DFT results

With r2SCAN + spin-orbit coupling, we obtain for VCr2Na2Se6 (C2/m, #12) an anisotropy constant K of 0.10 MJ/m³ and a magneto-crystalline anisotropy energy E_MCA of 0.051 meV per magnetic atom. With r2SCAN + spin-orbit coupling, we obtain for Mn4MoTi3 (P4/mmm, #123) an anisotropy constant K of -0.054 MJ/m³ and a magneto-crystalline anisotropy energy E_MCA of -0.018 meV per magnetic atom.